Simulation summary

Q: What does PBE give for CdMg<sub>3</sub>SeTe<sub>2</sub>S (space group #25) (remark: doubtful: it includes the strain energy of another functional's geometry)?
A: The mixing enthalpy with respect to Pmm2 CdMg<sub>3</sub>SeTe<sub>3</sub> and Pmm2 CdMg<sub>3</sub>SeS<sub>3</sub> is 13.57 meV per atom.